Computed values

Formula, Space group, Case, Functional, Remark, Result
B19 TiPd, Pmma, "Co atom occupying a Pd lattice site (Co_Pd), with 25% cobalt", DFT (LDA), -, density of electronic states g(E) within roughly 0.4 eV on either side of the Fermi level 1.172 states/eV per atom
Mg1 Ni1 Sc2, P4/mmm, "neutral Sc vacancy (V_Sc), 32-site supercell", hybrid DFT (HSE06), -, density of electronic states g(E) within roughly 0.4 eV on either side of the Fermi level 0.523 states/eV per atom
As3Se4, -, sheet, r²SCAN+SOC, doubtful, density of electronic states g(E) within roughly 0.4 eV on either side of the Fermi level 0.354 states/eV per atom
Ta2Co3Si, P63/mmc, -, hybrid DFT (HSE06), -, density of electronic states g(E) within roughly 0.4 eV on either side of the Fermi level 0.607 states/eV per atom
Ga1 Ru2 Sc4 Sn1, R3̄m, "neutral Sn vacancy (V_Sn), 32-site supercell", hybrid DFT (HSE06), -, density of electronic states g(E) within roughly 0.4 eV on either side of the Fermi level 0.385 states/eV per atom
Ta4W3Ir, Pmmm, "Hf substituting for Ta (next to 8 W), 12.5% Hf", TPSS, -, density of electronic states g(E) within roughly 0.4 eV on either side of the Fermi level 0.559 states/eV per atom
Ir1 Si2 Y2, C2/m, "Ag atom occupying an Ir lattice site (Ag_Ir), 1 in every 6 substituted", DFT (LDA), -, density of electronic states g(E) within roughly 0.4 eV on either side of the Fermi level 0.615 states/eV per atom
Ge1 Ir1 Y1, Pnma, -, DFT (r2SCAN), -, density of electronic states g(E) within roughly 0.4 eV on either side of the Fermi level 0.371 states/eV per atom
anti-CdI2-type dititanium oxide, -, "Mn atom occupying a Ti lattice site (Mn_Ti), 1 in every 18 substituted", hybrid DFT (HSE06), -, density of electronic states g(E) within roughly 0.4 eV on either side of the Fermi level 0.225 states/eV per atom; spin polarisation in the vicinity of the Fermi level 8.30 %; total spin magnetic moment of the cell 4.481 μ_B; largest single-site spin moment (m_max) 4.091 μ_B
Ni4 U1 Zn1, F4̄3m, "Al atom occupying a Ni lattice site (Al_Ni), 1 in every 16 substituted", DFT (LDA), -, density of electronic states g(E) within roughly 0.4 eV on either side of the Fermi level 1.379 states/eV per atom
CaAg6In6, C2/m, "Cd substituting for Ag (site 1 of 2), 1 in 12", optB88-vdW, -, density of electronic states g(E) within roughly 0.4 eV on either side of the Fermi level 0.339 states/eV per atom
Zr2Nb2CN, P4mm, "Hf substituting for Zr (next to 1 N), 5.56% Hf", hybrid DFT (HSE06), -, density of electronic states g(E) within roughly 0.4 eV on either side of the Fermi level 0.422 states/eV per atom